Computed values

amorphous SiO$_2$ slab with a surface OH density of 4.1 nm⁻² after a single ligand exchange between Mo(NMe2)4 and O-H* giving O-Mo(NMe2)3* and Me2NH, reaction Mo(NMe2)3* + H2 → MoH(NMe2)2* + HNMe2, slab cell with a surface area of 1.45 nm²
functional: ωB97M-V//r2SCAN+rVV10
remark: not checked against measurements; a structure isn't fully relaxed; one patch of a glass that a learned potential made; the adsorbed molecule has a nearly broken bond; the slab has a lower form
E$_{TS}$ − E$_{IS}$, with the adsorbed state as initial state (IS): 0.79 eV